DFT results

Compound	Symmetry	Case	Method	Remark	Result
As2YB3N6	P3m1	under an applied pressure of 8 GPa	PBE+D3(BJ)	-	density of states within about 0.4 eV of the Fermi level 0.242 states/eV per atom
Li2SrTa2Se7	I4/mmm	-	DFT (r2SCAN)	-	density of states within about 0.4 eV of the Fermi level 0.187 states/eV per atom
ordered In0.5Al0.5MnSn	P4mm	ferromagnetic (001) planes stacked antiferromagnetically	DFT-LDA	-	density of states within about 0.4 eV of the Fermi level 0.577 states/eV per atom; largest spin moment on one atom 3.007 μB; energy relative to the ferromagnetic start -7.67 meV per Mn atom
WZrS2Te2	Pm	+0.8% uniaxial strain along [010]	optB88-vdW	-	density of states within about 0.4 eV of the Fermi level 0.321 states/eV per atom
PdNi2GeSi2	P4mm	under an applied pressure of 4 GPa	DFT (PBE)	-	density of states within about 0.4 eV of the Fermi level 0.288 states/eV per atom
Te	Pm-3m	under an applied pressure of 4 GPa	DFT (PBEsol)	-	density of states within about 0.4 eV of the Fermi level 0.511 states/eV per atom
Ge2Si4C	Cm	-2% isotropic strain within the (010) plane	GFN1-xTB (tight binding)	-	density of states within about 0.4 eV of the Fermi level 0.101 states/eV per atom
ordered Ta0.5Nb0.5O2	P21/c	+1.5% [100] uniaxial strain	DFT (PBEsol)	-	density of states within about 0.4 eV of the Fermi level 0.438 states/eV per atom; energy relative to the unstrained cell 1.390 meV/atom; uniaxial stress, positive in tension 2.831 GPa
Fe3Co2Ni7	Pmm2	-	DFT (PBEsol)	-	density of states within about 0.4 eV of the Fermi level 0.837 states/eV per atom; spin polarisation near the Fermi level -50.79 %; largest spin moment on one atom 2.821 μB
Co2GeSi	P21	-1% uniaxial strain along [001]	DFT (PBE)	-	density of states within about 0.4 eV of the Fermi level 0.443 states/eV per atom; energy relative to the unstrained cell 0.875 meV/atom; uniaxial stress, positive in tension -2.418 GPa
ZrTi5N6	C2/m	+2% isotropic strain within the (001) plane	DFT (PBE)	-	density of states within about 0.4 eV of the Fermi level 0.447 states/eV per atom; energy relative to the unstrained cell 11.84 meV/atom; mean in-plane stress, positive in tension 9.414 GPa
YMn3Nb3Ge6	P6mm	-	vdW-DF-C09	-	density of states within about 0.4 eV of the Fermi level 0.499 states/eV per atom; spin polarisation near the Fermi level 11.38 %; largest spin moment on one atom 2.102 μB
KCo2Zn9	P6/mmm	-	DFT-LDA	-	density of states within about 0.4 eV of the Fermi level 0.524 states/eV per atom
Fe8Co7Ni	P4/mmm	+1% biaxial strain in the (001) plane	DFT (PBE)	-	density of states within about 0.4 eV of the Fermi level 0.818 states/eV per atom; spin polarisation near the Fermi level -63.32 %; largest spin moment on one atom 2.780 μB; energy relative to the unstrained cell 1.424 meV/atom; mean in-plane stress, positive in tension 2.035 GPa
FeCl2	C2/m	-	rev-vdW-DF2	not the ground state; doubtful	density of states within about 0.4 eV of the Fermi level 0.932 states/eV per atom
CoWP	Pnma	shear strain of +1.5% between the [100] and [010] directions	revPBE	doubtful: the average over energy may be far from the value at the Fermi level itself, and can even change the other way	density of states within about 0.4 eV of the Fermi level 0.637 states/eV per atom
GaBi	P4/nmm	-	rSCAN	-	density of states within about 0.4 eV of the Fermi level 0.306 states/eV per atom
MoCr3O8	Pm	-	DFT (PBE)	-	density of states within about 0.4 eV of the Fermi level 0.371 states/eV per atom; spin polarisation near the Fermi level 68.93 %; largest spin moment on one atom 2.057 μB
HfTiNbN3	P-3m1	ordering with P-3m1 symmetry, 33% of pairs unlike	DFT (r2SCAN)	-	density of states within about 0.4 eV of the Fermi level 0.395 states/eV per atom; energy relative to the P3m1 order -0.069 meV/atom
V2TaTiC4	P2/c	+1.5% biaxial strain in the (100) plane	DFT (PBE)	-	density of states within about 0.4 eV of the Fermi level 0.449 states/eV per atom; mean in-plane stress, positive in tension 8.642 GPa
TiRu2IrO8	P2/m	-0.8% [100] uniaxial strain	DFT (PBE)	-	density of states within about 0.4 eV of the Fermi level 0.592 states/eV per atom; energy relative to the unstrained cell 0.259 meV/atom; uniaxial stress, positive in tension -0.920 GPa
L12 Fe3Ga	-	spin polarisation off	PW91	-	density of states within about 0.4 eV of the Fermi level 2.297 states/eV per atom
ordered W0.5Mo0.5Te2	P21/m	+1.6% isotropic strain within the (001) plane	DFT (r2SCAN)	-	density of states within about 0.4 eV of the Fermi level 0.302 states/eV per atom
PdNi3GeSi	Pmma	under an applied pressure of 4.5 GPa	DFT (PBE)	-	density of states within about 0.4 eV of the Fermi level 0.562 states/eV per atom